Simulation summary

compound & symmetry & functional & result \\
\hline
Cu₂TeF₆ & P3̄1m & r²SCAN & hole mass (harmonic mean over directions) 2.058 m_e \\
AlGa₂NAs₂ & Cm & r²SCAN+rVV10 & density of states within about 0.4 eV of the Fermi level 0.027 states/eV per atom \\
ordered AlP₀.₂₅As₀.₇₅ & P4̄m2 & r²SCAN & hole mass (harmonic mean over directions) 0.290 m_e \\
Ga₅In₃P₂As₆ & R3m & GW (G0W0 from r²SCAN) & theoretical smallest direct gap 0.790 eV \\